DFT results

With PBEsol, we obtain for half-Heusler ZrPdGe a bulk modulus B of 145 GPa.
With PBEsol, we obtain for Sc2AlN in P63/mmc a bulk modulus B of 112 GPa.
With PET-OMat-S (machine-learned potential), we obtain for TiTa2Ir in P42/mmc a bulk modulus B of 214 GPa.
Calculations on orthorhombic platinum monosilicide in Pnma with PBEsol yield a bulk modulus B of 197 GPa.
Calculations on Y3PtAl3Si2 in P-62m with PBEsol yield a bulk modulus B of 107 GPa.
With MACE-MPA-0 (machine-learned potential), we obtain for Y2ScInN4 in P4/mmm a bulk modulus B of 159 GPa.
With PBEsol, we obtain for Co4NiAu in P4/mmm a bulk modulus B of 216 GPa.
With PBEsol, we obtain for AgInSnTeSe3 in P1 a bulk modulus B of 29 GPa.